At the DD-r2SCANH with spin-orbit coupling level, K2CuAs (Cmcm) shows an offset of the lowest direct gap above the band gap computed with DD-r²SCANH of 0.13 eV.
According to DD-r2SCANH, Na2MgSiO4 (Pna21) has an offset of the lowest direct gap above the band gap computed with DD-r²SCANH of 0.01 eV.
At the DD-r2SCANH level, B$_2$O$_3$ (P4$_1$2$_1$2, No. 92) shows an offset of the lowest direct gap above the band gap computed with DD-r²SCANH of 0.26 eV.
At the DD-r2SCANH with spin-orbit coupling level, tetragonal BaO$_2$ (I4/mmm, No. 139) shows an offset of the lowest direct gap above the band gap computed with DD-r²SCANH of 0.00 eV.
According to DD-r2SCANH with spin-orbit coupling, Li4CuSbO5 (C2/m) has an offset of the lowest direct gap above the band gap computed with DD-r²SCANH of 0.73 eV.
According to DD-r2SCANH with spin-orbit coupling, the strontium silver zirconium fluoride SrAg$_2$ZrF$_8$ (I4/mmm, No. 139) has an offset of the lowest direct gap above the band gap computed with DD-r²SCANH of 0.00 eV.
At the DD-r2SCANH with spin-orbit coupling level, cubic ZrO$_2$ shows an offset of the lowest direct gap above the band gap computed with DD-r²SCANH of 0.38 eV.
According to DD-r2SCANH with spin-orbit coupling, the magnesium cadmium selenide MgCd$_4$Se$_5$ (I$\bar{4}$, No. 82) has an offset of the lowest direct gap above the band gap computed with DD-r²SCANH of 0.00 eV.